Calculated properties

PBE0-D3(BJ) run on gas-phase reaction [AlBr3]2 → 2 AlBr3 finished: dissociation enthalpy at 298 K = 123.9 kJ/mol, reaction entropy at 298 K and 1 bar = 175 J/(mol K)
optB88-vdW//rev-vdW-DF2 run on CH2N* → HCN* + H* on N/Ti-terminated TiN(100) (remark: not checked against measurements) finished: reaction energy (each species adsorbed separately) = 0.90 eV
r2SCAN run on InGaZnO4 with an amorphous structure, Zn atom (bonded to 5 O; 3.87 Å from the defect) at an O vacancy (charge +2; the missing O was bonded to 2 In, 1 Ga and 1 Zn; nearest metals Zn at 2.5 Å, In at 2.5 Å, Ga at 2.7 Å, In at 2.8 Å and Zn at 3.1 Å) (remark: such values missed their lab check; a learned potential made the glass) finished: quadrupole coupling C_Q of ⁶⁷Zn = 38.8 MHz, field-gradient asymmetry η = 0.70
scalar-relativistic ωB97M-V run on an isolated pair of neutral Li and Fe atoms, lowest electronic state found, head-on collision, by centre-of-mass energy (remark: not checked against measurements) finished: distance of closest approach (at 1000 eV) = 0.2593 Å, distance of closest approach (at 3000 eV) = 0.1491 Å